Computed values

1. rhombohedral LaNi₂Ga (space group No. 166): MACE-MPA-0 (machine-learned potential) softest optical mode frequency at q = 0 (negative if unstable) 65.15 cm^-1